PBE+D3(BJ) predicts that Hg1 Se2 Sn1 (Cm) (+1% biaxial strain in the (001) plane, other dimensions held) has an energy relative to the unstrained cell of 1.733 meV/atom and a mean in-plane stress, positive in tension of 1.054 GPa.
LDA gives Ba2 Fe3 La1 O9 (P-3m1) (+1% uniaxial strain along [11-20]) a lattice constant a of 5.428 Å, a lattice constant c of 6.598 Å, a density of 7.108 g/cm³, a mean distance to the nearest neighbour of 2.068 Å, a shortest distance from La to its first shell of neighbours of 2.615 Å and a longest distance from La to its first shell of neighbours of 2.740 Å.